First-principles data

DFT (PBEsol) gives MnTh$_{2}$N$_{3}$ in Immm, no. 71 a current-weighted average electron MFP ⟨ℓ⟩ at 300 K of 11 nm and a magnitude of the current spin polarization of 0.0 %.
DFT (PBEsol) predicts that Fe2VSe4 in C2/m has a current-weighted average electron MFP ⟨ℓ⟩ at 300 K of 1.2 nm and a magnitude of the current spin polarization of 0.0 %.
DFT (PBEsol) gives Fe$_{6}$Ga$_{2}$B in P$\bar{6}$2m, no. 189 a current-weighted average electron MFP ⟨ℓ⟩ at 300 K of 9.0 nm and a net majority-spin polarisation of the electric current of 89 %.
DFT (PBEsol) gives LaCo$_{2}$GeP in I4mm, no. 107 a current-weighted average electron MFP ⟨ℓ⟩ at 300 K of 6.0 nm and a net majority-spin polarisation of the electric current of -14 %.